InSbSeTe2 (space group No. 160), -0.75% uniaxial deformation along [1-100] by PBE+D3(BJ) => energy relative to the unstrained cell 0.277 meV/atom, uniaxial stress, positive in tension -0.409 GPa
BaSrHfSnO6 (space group No. 216), +1.5% uniaxial deformation along [110] by GGA-PBE => energy relative to the unstrained cell 2.199 meV/atom, uniaxial stress, positive in tension 3.279 GPa